crystal, symmetry, case, theory, remark, result
ordered Hf0.75Zr0.25S2, P-3m1, lattice fixed to that of Hf3TiS8, rVV10, -, mean distance to the nearest neighbour 2.560 Å; mean distance from the Zr site to its 6 nearest neighbours 2.569 Å
NbWS2Se2, -, "sheet, -1.6% biaxial strain in its plane", PBE, -, mean distance to the nearest neighbour 2.465 Å; height between the outermost atoms 3.302 Å; shortest distance from Se to its first shell of neighbours 2.549 Å; longest distance from Se to its first shell of neighbours 2.600 Å
ordered AgCl0.25I0.75, P3m1, +1.5% shear deformation between [1-100] and [0001], PBE+D3(BJ), -, mean distance to the nearest neighbour 2.779 Å; shortest distance from I to its first shell of neighbours 2.815 Å; longest distance from I to its first shell of neighbours 2.934 Å
PbSe, -, nanosheet, PBEsol, -, mean distance to the nearest neighbour 2.794 Å; height between the outermost atoms 2.843 Å; lattice constant a 4.327 Å; mean distance from the Pb site to its 5 nearest neighbours 3.007 Å
ordered AlP0.8Sb0.2, Imm2, lattice fixed to that of Ga5P4Sb, PBE, -, mean distance to the nearest neighbour 2.412 Å; mean distance from the Al site to its 4 nearest neighbours 2.447 Å
HfC, R3m, "+2.4% (11-20) biaxial strain, out-of-plane dimension fixed", PBEsol, -, mean distance to the nearest neighbour 2.179 Å; shortest distance from C to its first shell of neighbours 2.150 Å; longest distance from C to its first shell of neighbours 2.222 Å
HfGe2SnO8, P-4m2, lattice fixed to that of HfZr2SnO8, PBE, -, mean distance to the nearest neighbour 2.010 Å; mean distance from the Ge site to its 4 nearest neighbours 1.993 Å
ordered PbS0.5Se0.5, P3m1, lattice fixed to that of Hg2SSe, PBE, -, mean distance to the nearest neighbour 2.626 Å; mean distance from the Pb site to its 4 nearest neighbours 2.665 Å
LiAlTaP3, Ama2, +3% shear deformation between [001] and [010], PBEsol, -, mean distance to the nearest neighbour 2.386 Å; shortest distance from Li to its first shell of neighbours 2.493 Å; longest distance from Li to its first shell of neighbours 2.584 Å
ZrTi2Nb2N5, R3m, +4.5% shear deformation between [0001] and [1-100], PBE, -, mean distance to the nearest neighbour 2.135 Å; shortest distance from Ti to its first shell of neighbours 2.098 Å; longest distance from Ti to its first shell of neighbours 2.189 Å
LaScO3, P3m1, -, PBEsol, doubtful, mean distance to the nearest neighbour 2.180 Å; mean distance from the Sc site to its 4 nearest neighbours 2.098 Å
TiCrCo4, F-43m, "-2.25% biaxial strain in the (001) plane, other dimensions held", PBE, -, mean distance to the nearest neighbour 2.417 Å; shortest distance from Cr to its first shell of neighbours 2.692 Å; longest distance from Cr to its first shell of neighbours 2.829 Å
ordered Ga0.75Al0.25As, Pmm2, "uniaxially strained by +3% along [100], zero transverse strain", PBEsol, -, mean distance to the nearest neighbour 2.466 Å; shortest distance from As to its first shell of neighbours 2.464 Å; longest distance from As to its first shell of neighbours 2.491 Å
BeGeCTe, R3m, lattice fixed to that of BeSnCTe, rev-vdW-DF2, -, mean distance to the nearest neighbour 2.050 Å; mean distance from the Ge site to its first shell of neighbours 1.900 Å
WZrN2, P63/mmc, lattice fixed to that of WMoN2, PBE, -, mean distance to the nearest neighbour 2.164 Å; mean distance from the Zr site to its 6 nearest neighbours 2.247 Å
ordered Mn2Ga0.5Al0.5C2, C2/m, lattice fixed to that of Mn4GaAlB4, PBE, -, mean distance to the nearest neighbour 1.870 Å; mean distance from the C site to its 2 nearest neighbours 1.643 Å
L11 PtCu, -, "+2% (0001) biaxial strain, out-of-plane dimension fixed", PBE, -, mean distance to the nearest neighbour 2.700 Å; shortest distance from Pt to its first shell of neighbours 2.700 Å; longest distance from Pt to its first shell of neighbours 2.791 Å
ordered FeS0.25Te0.75, Pmm2, "+2% (100) biaxial strain, out-of-plane dimension fixed", PBEsol, doubtful, mean distance to the nearest neighbour 2.356 Å; shortest distance from Te to its first shell of neighbours 2.487 Å; longest distance from Te to its first shell of neighbours 2.557 Å
C15 ScAl2, Fd-3m, "+4.5% biaxial strain in the (001) plane, other dimensions held", PBEsol, -, mean distance to the nearest neighbour 2.863 Å; shortest distance from Sc to its first shell of neighbours 3.147 Å; longest distance from Sc to its first shell of neighbours 3.358 Å
ordered Ga0.8Al0.2As, Imm2, "uniaxially strained by -2.25% along [100], zero transverse strain", PBEsol, -, mean distance to the nearest neighbour 2.438 Å; shortest distance from Ga to its first shell of neighbours 2.439 Å; longest distance from Ga to its first shell of neighbours 2.456 Å
Ba2NbZrO6, P4/mmm, +4.5% shear deformation between [110] and [001], PBE, -, mean distance to the nearest neighbour 2.238 Å; shortest distance from O to its first shell of neighbours 2.044 Å; longest distance from O to its first shell of neighbours 2.147 Å
K3CoF6, Fm-3m, "+4.5% biaxial strain in the (001) plane, other dimensions held", PBEsol, -, mean distance to the nearest neighbour 2.231 Å; shortest distance from Co to its first shell of neighbours 1.884 Å; longest distance from Co to its first shell of neighbours 1.960 Å
ordered Ba0.5Ca0.5Zr0.5Ti0.5O3, F-43m, lattice fixed to that of BaSrZrTiO6, PBEsol, -, mean distance to the nearest neighbour 2.157 Å; mean distance from the Ca site to its 12 nearest neighbours 2.864 Å
VSnSe3S, -, "nanosheet, both in-plane lattice constants changed by -1.6%", PBEsol, -, mean distance to the nearest neighbour 2.443 Å; height between the outermost atoms 3.125 Å; shortest distance from S to its first shell of neighbours 2.293 Å; longest distance from S to its first shell of neighbours 2.293 Å